First-principles data

Crystal	Symmetry	Case	Method	Remark	Result
Si(100)-(2×1), with one H on each dimer atom	-	band of the bend of CH bonded to two C and Ru (mixed with the C-C stretch of CH bonded to two C and Ru; wag of CH2 bonded to two C; the highest in wavenumber of 5 such; one mode per cell) at the reacting site after the step Si-H* + Ru(EtCp)(dmpd) → Si-Ru(EtCp)* + Hdmpd (dmpd = 2,4-dimethylpentadienyl), 1.2 nm² cell	rev-vdW-DF2	not checked against measurements; the product may have lower forms	out-of-plane IR intensity per cell 5.7 km/mol
reaction 45/13 ZrAl3(s) + Al(CH3CH(CH2)CH3)3(g) → 37/13 Al4C3(s) + 45/13 ZrC(s) + 27/2 H2(g)	-	-	RPBE//rev-vdW-DF2	this method missed its lab check, putting depositions too far uphill	ΔEel for the reaction 4.98 eV; free energy change of the reaction at 200 °C, 1 bar of each gas -4.55 eV; free energy change of the reaction at 300 °C, 1 bar of each gas -5.89 eV; free energy change of the reaction at 400 °C, 1 bar of each gas -7.28 eV
HfZrO4	Pc	W on Hf's site next to Y on Hf's site, polar orthorhombic phase, Hf and Zr in alternate (001) planes, charge -1, spin 1, about C1 symmetry, nucleus: W with 7 O at 2.03 to 2.29 Å, part of the defect and with the most spin	HSE06 hybrid DFT	-	Voronoi spin population of the atom 1.519 electrons; s contribution to the site's PAW-sphere spin magnetisation 0.071 electrons; p-projected spin magnetization within the atom's PAW sphere 0.005 electrons; d contribution to the site's PAW-sphere spin magnetisation 1.451 electrons; f component of the site's PAW-sphere spin magnetisation 0.001 electrons
CaF2	Fm-3m	La on Ca's site, net spin 0 μB at charge +1 and 1 μB at charge 0	DD-r²SCAN	from an extrapolated curve; such barriers missed their lab check, and real ones can be far lower	classical barrier for electron capture at charge state +1 (configuration-coordinate diagram) 0.01 eV
inward diffusion of F on Si/Ti-terminated TiSi2 (C54) (131)	-	axes a < b < c, the most weakly bound atom of an adsorbed layer of 5.4 F atoms/nm² (4 per cell), with the others left on the surface, from its most stable site up to 2.15 Å deep to that 2.15 to 4.3 Å deep	RPBE on rescaled rev-vdW-DF2 geometries	not checked against measurements; the saddle leads to a state with a displaced host atom; not the effective barrier, as the route passes a lower minimum that would trap the atom	transition-state energy relative to the initial state, excluding zero-point energy 1.82 eV
NH2/NH-terminated β-Si3N4(0001) with 6.0 NH2 nm⁻² and 6.0 NH nm⁻²	-	surface N atom (bonded to Si, and to W of the adsorbate; accepting an H bond from N; level with the adsorbate-free surface's top heavy atom) beside the adsorbed product of the step N-WCl4* + N2H4 → N-WCl3(NHNH2)* + HCl (earlier: WCl5 binds at N-H and loses Cl as HCl), coverage 0.67 × 10¹⁴ cm⁻²	PBEsol ΔSCF on r²SCAN+rVV10 geometries	its lab check passed, but had no case like this; the product may have lower forms	N 1s BE (vs. E_vac of the adsorbate-free surface, one-point calibration to experiment) 400.65 eV; EB(N 1s) − EB(substrate N 1s) 0.10 eV
ZrHI3_ads + H_ads → ZrI3_ads + H2_ads on the Al-terminated D023-ZrAl3(110) surface	-	-	rev-vdW-DF2	this method puts whole depositions too far uphill	reaction energy relative to isolated adsorbed species, without coadsorbate interactions 0.96 eV
N,H-codoped polar orthorhombic HfO2 (Pca2_1) with N on 1.56% and H on 1.56% of the anion sites	-	zero stress, Hf32O62NH supercell, homogeneous switching with the polar and spacer layers exchanging roles	DFT (PBEsol)	not checked against measurements; another path to the same state is lower	polarization switching barrier 101.9 meV per formula unit
SiH2(NHtBu)2 adsorbed on 4H-SiC(0001), with one H on each top Si atom	-	0.64 intact molecules per nm²	r²SCAN+rVV10	-	substrate deformation energy E_def,sub 0.00 eV; adsorbate deformation energy 0.01 eV; interaction energy of adsorbate and substrate frozen in their adsorbed geometries -0.49 eV; non-local van der Waals contribution to the adsorption energy -0.43 eV
theta-TaN(0001) terminated by Ta	-	ordered monolayer of the thiol C6H6S (R-SH → RS* + ½ H2, R = phenyl), 2-molecule cell, 3.84 molecules/nm²	rev-vdW-DF2	a ring has leant over, and binds through its carbons	average number of bonds formed with the substrate 8.5 per molecule; avg. bond length, adsorbate C to substrate Ta 2.47 Å; avg. bond length, adsorbate S to substrate Ta 2.50 Å
hydroxylated monoclinic HfO2(-111) with terminal and bridging OH densities of 2.3 and 2.3 nm⁻² respectively	-	band of the antisymmetric deformation of CH3 bonded to S (2 modes per cell) at the reacting site after the step OH* + MeSO3H → O3SMe* + H2O, slab model with a cell area of 1.3 nm²	DFT (PBEsol)	such values missed their lab check in r2SCAN+rVV10; the product may have lower forms	intensity-weighted mean harmonic frequency 1378 cm⁻¹
reaction RuCp2* + H* → Ru(Cp)* + CpH* on Ru(10-15) precovered with 11.8 H per nm²	-	periodic surface cell of 1.69 square nanometres	harmonic transition-state theory on rev-vdW-DF2	this method missed its lab check on clean surfaces' barriers; an adsorbate's ring lies on the surface, and has nearly left its metal; the barrier may be far too high, as the path may not begin at the reactant's lowest pose; the barrier may be too low, as DFT didn't follow the whole path; DFT didn't follow the whole path; may be too fast, as any rise to the separated fragments isn't counted	log10 of the forward reaction rate per site in s⁻¹ at unit coverages and 200 °C -3.7; log10 of the forward reaction rate per site in s⁻¹ at unit coverages and 300 °C -0.6; log10 of the forward reaction rate per site in s⁻¹ at unit coverages and 400 °C 1.6
rutile SnO2	-	tin-site vacancy (VSn), spin-polarized, total moment 1 μB at charge state -3 and 0 μB at charge state -4	r2SCAN meta-GGA	an unsure charge correction	ΔQ (-3/-4) 2.70 amu^½ Å; maximum displacement of any atom between the q = -3 and q = -4 geometries 0.22 Å
H-precovered GaN(000-1)	-	reaction SiH2(g) + H* → SiH3* (insertion in a surface bond) at a surface N atom, 0.75 ML H coverage, 1.05 nm² surface cell	RPBE//r²SCAN+rVV10	not checked against measurements; a structure isn't fully relaxed	transition state energy with respect to the isolated reactants 0.74 eV
tetragonal Ru2Al3	I4/mmm	vacancy-assisted chromium migration, substituting for Al, as a complex with a vacant Al site	r2SCAN meta-GGA	this method missed its lab check; an upper bound	diffusion activation energy at constant vacancy concentration 0.87 eV
amorphous SiOCN with 11 at.% H (Si40O40N18C10H14 model)	-	reaction Si-O + HCl → Si-Cl + H-O of one molecule with one Si-O bond, lowest among the bonds of this kind examined	r²SCAN+rVV10	this method missed its lab check on reaction energies; the glass is a bond-switching model	ΔE_rxn (vs. free molecule + empty glass, negative = favourable) -0.39 eV
Ge(111), with one H on each top Ge atom	-	etch step (*Ge)GeF3 + HF(g) + HF(g) → *GeH + GeF4(g) + HF(g) (HF breaking the last Ge-Ge back bond, with a second HF as the proton's relay; once the site has reacted with 2 HF), 1.25 nm² cell	RPBE//r²SCAN+rVV10	not checked against measurements; may include the relief of strain in an etched pit; other bonds change too	energy of the adsorbed products relative to the separated reactants 1.02 eV
gas-phase ligand exchange via proton transfer NbBr5 + (CH3)2NNH2 → Nb(CH3N(CH3)NH)Br4 + HBr	-	-	transition-state theory with Eckart tunneling on ωB97M-V//ωB97X-D3(BJ)	this method missed its lab check on rates; overstated, as the saddle lies below the reactants	decadic logarithm of the fraction of reactive collisions in the infinite-pressure limit at 100 °C -4.3; decadic logarithm of the fraction of reactive collisions in the infinite-pressure limit at 200 °C -4.7; decadic logarithm of the fraction of reactive collisions in the infinite-pressure limit at 300 °C -5.0; decadic logarithm of the fraction of reactive collisions in the infinite-pressure limit at 400 °C -5.1
ZnO	-	copper–silicon complex (CuZn–SiZn), charge +1, C1 symmetry, local vibrational mode: the 6th highest of 6, mostly of atoms other than the defect's Si, in a phonon gap	r2SCAN meta-GGA	-	fraction of the mode's kinetic energy on one O atom 1.63 Å from the defect Si atom 0.26; proportion of the vibrational mode's kinetic energy carried by an O neighbour 1.67 Å away from the Si of the defect (greatest share of 3 such neighbours) 0.21; fraction of the mode's kinetic energy on an O atom 1.67 Å from the defect's Si (2nd largest fraction among 3 such atoms) 0.18; KE(defect Si)/KE(mode) 0.07; fraction of the mode's kinetic energy on a nearby Zn atom 0.06; KE(O)/KE(mode) for O at 1.67 Å from defect Si (3rd highest ratio of 3 such atoms) 0.05
a-In-Ga-O (cation ratio In:Ga = 1:1)	-	O atom (bonded to 3 In; 3.35 Å from the defect) at interstitial H (charge +1; as a hydroxyl; nearest metals In at 2.6 Å, In at 2.6 Å, In at 3.0 Å, In at 3.4 Å and In at 3.4 Å)	r2SCAN meta-GGA	such values missed their lab check; a learned potential made the glass	¹⁷O quadrupolar coupling constant C_Q 5.42 MHz; η (EFG) 0.19
single W adatom at an A step (with a square microfacet) of Rh(111)	-	-	transition-state theory on r²SCAN+rVV10 with PBEsol's prefactor	this method missed its lab check on barriers; the adatom is metastable, as it's lower once it enters or rearranges the surface; the slab's magnetism may be an artefact	hop frequency per pathway for crossing the descending step at 25 °C 1.6e-10 s⁻¹; hop frequency per pathway for crossing the descending step at 100 °C 4.7e-06 s⁻¹; hop frequency per pathway for crossing the descending step at 250 °C 0.59 s⁻¹; hop frequency per pathway for crossing the descending step at 400 °C 400 s⁻¹
Cu	Fm-3m	Mn-Ru pair (Mn on Cu's site and Ru on Cu's site), 108-site supercell, 4.39 Å apart, on lattice sites 4.37 Å apart, sharing 2 host neighbours, parallel moments	r2SCAN meta-GGA	-	Mn site moment, m(Mn) 3.93 μB; Ru site moment, m(Ru) 0.19 μB
gas-phase ligand exchange TiCpCl3 + AlH3 → TiHCl3 + AlH2Cp	-	-	transition-state theory with Eckart tunneling on PBE0-D3(BJ)//ωB97X-D3(BJ)	not checked against measurements; in ωB97M-V at 300 °C it's limited by the products' separation, so only an upper bound; one step's saddle wasn't found in DFT	log10 rate constant (cm3 molecule-1 s-1, 100 °C, high-P limit) -23.4; log10 rate constant (cm3 molecule-1 s-1, 200 °C, high-P limit) -20.1; log10 rate constant (cm3 molecule-1 s-1, 300 °C, high-P limit) -18.0; log10 rate constant (cm3 molecule-1 s-1, 400 °C, high-P limit) -16.7
F on O's site in amorphous In-Ga-Zn oxide (In:Ga:Zn = 2:1:1)	-	at an O site originally bonded to Zn at 1.94 Å, In at 2.12 Å, In at 2.14 Å, In at 2.19 Å	DD-PBE0	a learned potential made the glass; not checked against measurements; one site in one model	Fermi level, counted upwards from the conduction band minimum, at which the ion takes two electrons and parts into a neutral O vacancy and a distant ion (charge +1) 0.29 eV
the gas-phase dissociative ionization e⁻ + PtMe3(NH2) → PtMe2(NH2) + CH3⁺ + 2 e⁻	-	-	ωB97M-V//ωB97X-D3(BJ)	not checked against measurements	minimum energy thermochemically required for the reaction at 0 K 11.72 eV
amorphous Si2N2O surface with 1.7 NH2/nm², 3.4 OH/nm² and 3.4 NH/nm²	-	etch step (*NH)2(*O)Si(OH) + HF(g) + HF(g) → (*NH)2(*O)SiF + HF(g) + H2O(g) (HF replacing OH, with a second HF as the proton's relay), fourfold-coordinated Si, initially 1.62/1.66 Å from its O neighbors and 1.70/1.73 Å from its N neighbors, 1.62 Å bond dissociates, 1.18 nm² simulation cell	rev-vdW-DF2//r²SCAN+rVV10	not checked against measurements; one patch of a glass that a learned potential made; one site of one small amorphous model; the surface is metastable, as it has a lower form	combined adsorption energy E_ads of both molecules in the pre-reaction complex (negative if favourable) -1.68 eV
a free-standing (001) film of 6 cation layers cut from monoclinic (P21/c) Hf0.5Zr0.5O2	-	Hf and Zr in alternate planes, 2×1 cell, bare, doped with 1 Ta for Hf and 1 N for O per 53 Å² cell, dopants in the middle layers	r²SCAN on r²SCAN+rVV10 geometries	not checked against measurements	Ta solution energy with monoclinic TaON as source and monoclinic HfO2 as sink 0.488 eV per Ta
BAs	F-43m	P on B's site at the B core of the 30° Shockley partial, Burgers vector 1/6⟨112⟩, line along ⟨110⟩, glide plane (111), core structure: glide set, with its core atoms paired along the line, one defect per 13.5 Å of line	r2SCAN meta-GGA	not checked against measurements	Fermi level above the bulk VBM at which the defect in the bulk changes between charge states +2 and +1 0.65 eV; Fermi level above the bulk VBM at which the defect in the bulk changes between charge states +1 and 0 1.06 eV
tetragonal-phase (P4mm) PbTiO3 (001) capacitor with a SrO-ended SrRuO3(001) lower electrode and a SrO-ended SrMoO3(001) upper electrode, shorted	-	17 cation planes thick, ending in TiO2, cubic perovskite SrRuO3 and cubic perovskite SrMoO3 strained to fit the film, abrupt single-domain model, polarized away from the top interface, reached by spontaneous reversal from the opposite polarity	r²SCAN+rVV10	the same calculation in HSE06 missed its lab check; carriers spilled into the film in r2SCAN+rVV10, so barriers and fields reflect a pinned band edge, not the interface	electron barrier height for polarization directed away from the interface 0.76 eV; electron barrier height for polarization directed toward the interface -0.32 eV; p-type SBH (polarization away from the interface) 1.21 eV; hole Schottky barrier height with polarization pointing toward the interface 2.30 eV
amorphous Al2O3 with 7.2 OH per nm²	-	Ti atom (in Cl3Ti; bonded to 3 Cl, and to O of the surface) of the adsorbed product of the step O-H* + TiCl4 → O-TiCl3* + HCl, coverage 0.90 per nm²	r²SCAN on r²SCAN+rVV10 geometries	one small patch, and a learned potential made the glass; the surface is metastable, as it has a lower form; the product may have lower forms	Bader atomic charge q(Ti) in the electronic ground state 2.07 e
bare bixbyite In2O3(111) slab	-	etch step Cl2(g) → Cl (on 1 In and 1 O) + Cl (on 2 In), with the surface's In-O parted (Cl2 breaking its Cl-Cl bond), lateral cell size: 1.78 nm²	rev-vdW-DF2//r²SCAN+rVV10	not checked against measurements; a barrierless path may exist; a lower path may exist	activation barrier relative to the adsorbed reactants 0.11 eV; barrier height relative to the separated reactants -0.47 eV; ΔE‡_rev 0.68 eV; ΔE‡_overall (maximum of Ej − Ei with state j after state i) 0.11 eV
clean InN(000-1)-2×2 with In adatoms	-	reaction AlCl3(g) → AlCl2* + Cl* (dissociative adsorption; AlCl2 goes to the N rest atom and Cl to the In adatom) at an adatom and the nearest rest atom (bare In and bare N), 1.30 nm² cell	transition-state theory on r²SCAN+rVV10	this method missed its lab check on barriers; the saddle may be that of another motion	log k (base 10, s⁻¹) referenced to the adsorbed state, T = 400 °C 7.9; log k (base 10, s⁻¹) referenced to the adsorbed state, T = 550 °C 8.9; log k (base 10, s⁻¹) referenced to the adsorbed state, T = 700 °C 9.6